Within transition-state theory on HSE06-D3(BJ)//r2SCAN+rVV10, trimethylindium adsorbed on a full inhibitor layer of (dimethylamino)trimethylsilane (bound by SiMe3(NMe2) + H* → SiC3H9* + C2H7N; 2.5 per nm²), less one molecule per cell, on amorphous HfO2 with 6.7 OH per nm² (1.19 nm² cell) (remark: not checked against measurements; one patch of a glass that a learned potential made; with estimated vibrations) is found to have an activation energy of non-dissociative desorption at 250 °C (Arrhenius) of 1.34 eV, a 150 °C rate constant for desorption as the intact molecule, as log10(k/s⁻¹) of 3.9, a 250 °C rate constant for desorption as the intact molecule, as log10(k/s⁻¹) of 7.0 and a 350 °C rate constant for desorption as the intact molecule, as log10(k/s⁻¹) of 9.1. The reaction RuO4 → RuO3* + O* at a full inhibitor layer of diethyl sulfide (bound by Et2S → C2H5S* + C2H5*; 2.2 per nm²), less one molecule per cell, on clean TiN(100) (lateral cell area: 1.78 nm²) was studied in optB88-vdW//r2SCAN+rVV10 (remark: not checked against measurements; other bonds change too), where its reaction energy with the products still adsorbed, referenced to the separated reactants equals -7.07 eV. The reaction [C10H22Si]H* + RuO4 → [C10H22Si]ORuO2(OH)* at a full inhibitor layer of (dimethylamino)dimethyl(octyl)silane (bound by SiMe2(nOct)(NMe2) + H* → SiC10H23* + C2H7N; 2.8 per nm²), less one molecule per cell, on amorphous SiO2 with 4.1 OH per 100 Å² of surface (lateral cell area: 1.45 nm²) was studied in HSE06-D3(BJ)//r2SCAN+rVV10 (remark: not checked against measurements; one patch of a glass that a learned potential made; the reference layer relaxed to a lower form; the slab has a lower form), where its reaction energy with the products still adsorbed, referenced to the separated reactants equals -1.92 eV.